Q: What does TPSS give for BaTeSe<sub>2</sub> (P4mm)?
A: The density of states within about 0.4 eV of the Fermi level is 0.203 states/eV per atom.

Q: What does HSE12 give for In<sub>3</sub>Al<sub>4</sub>P<sub>4</sub>Bi<sub>3</sub> (R3m)?
A: The density of states within about 0.4 eV of the Fermi level is 0.182 states/eV per atom.

Task: estimate the LDA result for ordered NiMo<sub>0.5</sub>W<sub>0.5</sub>Ge<sub>2</sub>Si<sub>2</sub> (C222).
Answer: density of states within about 0.4 eV of the Fermi level 0.688 states/eV per atom

Task: estimate the LDA result for B2 PdCu (Pm-3m).
Answer: density of states within about 0.4 eV of the Fermi level 1.085 states/eV per atom

Q: What does HSEsol give for Ca10MgCd (I4/mmm)?
A: The density of states within about 0.4 eV of the Fermi level is 0.769 states/eV per atom and the highest zone-centre vibration of the computed cell is 204.8 cm⁻¹.

Q: What does PBEsol give for ordered SrNiSi<sub>2.5</sub>Ge<sub>0.5</sub> (Amm2)?
A: The density of states within about 0.4 eV of the Fermi level is 0.306 states/eV per atom, the shear modulus (Hill average) is 60.46 GPa, the Young's modulus (Hill average) is 150.2 GPa, the highest zone-centre vibration of the computed cell is 358.4 cm⁻¹, the energy of mixing from SrNiSi3 and SrNiGe3 in the I4mm structure is 2.161 meV/atom and the Poisson's ratio (Hill average) is 0.242.

Q: What does HSE06 give for MgNi2AsP (Fmm2)?
A: The density of states within about 0.4 eV of the Fermi level is 0.308 states/eV per atom.

Q: What does r2SCAN+D3(BJ) give for the yttrium zirconium oxide YZr<sub>4</sub>O<sub>9</sub> (P1) (under an applied pressure of 7.5 GPa)?
A: The density of states within about 0.4 eV of the Fermi level is 0.283 states/eV per atom.

Q: What does HISS give for the Rh-Sn-Pb compound Rh<sub>10</sub>SnPb (C2/m)?
A: The density of states within about 0.4 eV of the Fermi level is 0.660 states/eV per atom.

Task: estimate the r2SCAN+SOC result for ordered Ti<sub>2</sub>Mo<sub>0.5</sub>W<sub>0.5</sub>Al<sub>3</sub> (C2/m) ([010] axis strained by +1.6%, remaining dimensions unchanged).
Answer: density of states within about 0.4 eV of the Fermi level 0.583 states/eV per atom, energy relative to the unstrained cell 2.823 meV/atom and uniaxial stress, positive in tension 3.714 GPa

Task: estimate the LDA result for the yttrium lutetium boride YLuB<sub>2</sub> (P-1).
Answer: density of states within about 0.4 eV of the Fermi level 0.639 states/eV per atom

Task: estimate the OFR2 result for the Ir-Zn-Zr-Al compound Ir<sub>6</sub>Zn<sub>3</sub>ZrAl<sub>2</sub> (Immm).
Answer: density of states within about 0.4 eV of the Fermi level 0.239 states/eV per atom